Calculated properties

Ti₄VN₅ [R3̄m] was studied in MACE-MPA-0 (machine-learned potential), where its lowest optical phonon at the zone centre (negative if imaginary) equals 124.8 cm⁻¹.
Within DFT (PBE), wurtzite InAs is found to have a lowest optical phonon at the zone centre (negative if imaginary) of 37.93 cm⁻¹.